Simulation summary

one K atom on suspended single-layer 1H-TaS2 with one O substituting for S on the upper side, at the site where it settles coming from above; rev-vdW-DF2 (remark: the same calculation in r2SCAN+rVV10 missed its lab check); height above the mid-plane of the sheet: 3.52 Å